First-principles data

Fe3NiAl4 (space group P2/m) was studied in r2SCAN, where its ⟨V_Bader⟩(Ni) equals 18.0 Å^3, its ⟨V_Bader⟩(Fe) equals 17.6 Å^3 and its ⟨V_Bader⟩(Al) equals 6.9 Å^3.
Within r2SCAN shifted to the HSE06 gap, BaCrIO6 (space group #149) is found to have a RI at 589 nm (polarization ⊥ c) of 1.93 and a c-axis refractive index at 589 nm of 1.82.